First-principles data

PET-MAD-S 1.6+D3(BJ) (machine-learned potential) run on Cs4PbGe3Sb4 (space group Cm, No. 8) finished: modulus of rigidity (Hill average) = 14.35 GPa, E_Hill = 35.61 GPa, highest Γ-point phonon frequency of the simulation cell = 189.3 1/cm, mixing energy relative to CsGeSb and CsPbSb in the P63mc structure = 15.51 meV per atom, Poisson's ratio (Voigt–Reuss–Hill average) = 0.241, polycrystalline P-wave velocity = 2.808 km s⁻¹
PBEsol run on ScCuSe2 (space group P-3m1, No. 164) finished: modulus of rigidity (Hill average) = 35.64 GPa, E_Hill = 94.05 GPa, elastic stiffness coefficient c11 = 137.1 GPa, elastic stiffness coefficient c12 = 56.51 GPa, elastic stiffness coefficient c13 = 58.79 GPa, elastic stiffness coefficient c33 = 161.0 GPa